Simulation summary

With rev-vdW-DF2//r²SCAN+rVV10, we obtain for the reaction Ti* + 4 F* + 2 Hhfac(g) → Ti vacancy + TiF2(hfac)2(g) + 2 HF(g) at a top Ti atom (originally bonded to 4 O and 2 F) on fluorinated anatase TiO2(101) (10.3 F nm⁻²) (in-plane supercell area: 1.16 nm2) (remark: r2SCAN+rVV10 missed its lab check on which materials etch) a net reaction energy per atom removed of 3.02 eV.
Calculations on an O atom (bonded to 1 Ga and 2 Zn; 3.88 Å from the defect) at an O vacancy (charge +2; the missing O was bonded to 2 In and 2 Zn; nearest metals Zn at 2.0 Å, In at 2.4 Å, In at 2.4 Å, Zn at 3.0 Å and Ga at 3.4 Å) in amorphous indium gallium zinc oxide with an atomic ratio of In:Ga:Zn = 1:1:2 with r2SCAN (remark: not checked against measurements; a learned potential made the glass; includes a lasting rearrangement of the glass; without the cell's charged background, about 0.2 eV higher per unit of positive charge; with the core hole its sign may differ) yield an initial-state contribution to the O 1s binding energy shift from the average over O atoms in the defect-free film of -0.33 eV and a ΔEB(O 1s, initial state) with respect to the same site in the defect-free cell of 0.08 eV.
With scalar-relativistic r²SCAN, we obtain for an isolated neutral Fe–Nb atom pair (lowest electronic state found, classical scattering, repulsive part of the potential, vs. center-of-mass energy) (remark: not checked against measurements) a MTCS at 100 eV of 3.50 Å², a MTCS at 300 eV of 2.31 Å², a MTCS at 1000 eV of 1.35 Å² and a MTCS at 3000 eV of 0.707 Å².
With r2SCAN, we obtain for a Ga atom (bonded to 4 O; 3.54 Å from the defect) at interstitial H (charge +1; as a hydroxyl; nearest metals Zn at 2.4 Å, In at 2.5 Å, In at 2.8 Å, In at 3.0 Å and In at 3.1 Å) in amorphous indium gallium zinc oxide with an atomic ratio of In:Ga:Zn = 5:1:3 (remark: not checked against measurements; a learned potential made the glass; without the cell's charged background, about 0.2 eV higher per unit of positive charge; with the core hole its sign may differ) an initial-state contribution to the Ga 1s binding energy shift from the average over Ga atoms in the defect-free film of 0.19 eV and a ΔEB(Ga 1s, initial state) with respect to the same site in the defect-free cell of 0.03 eV.